Computed values

α-cristobalite SiO2(101) slab with 4.9 single Si–OH groups per square nanometer of surface, reaction O-InEt2* + NH3 → O-InEt(NH2)* + C2H6 (co-reactant's ligand exchange; following O-H* + InEt3 → O-InEt2* + C2H6; the grafted In is bonded to one O and one OH of the surface), computational cell spanning 1.63 nm^2 by transition-state theory on RPBE//r²SCAN+rVV10 (remark: r2SCAN+rVV10 missed its lab check on barriers; a lower path may exist) => log10 of the rate constant (s⁻¹) for reaction from the adsorbed state at 300 °C 1.7, log10 of the rate constant (s⁻¹) for reaction from the adsorbed state at 400 °C 3.4